Calculated properties

1. LiScC (F-43m, no. 216), -2% axial strain in the [111] direction: SCAN energy relative to the unstrained cell 2.244 meV/atom, uniaxial stress, positive in tension -2.735 GPa
2. Mg2ZnO3 (I4/mmm), +0.8% uniaxial strain along [001]: r²SCAN energy relative to the unstrained cell 0.395 meV/atom, uniaxial stress, positive in tension 1.797 GPa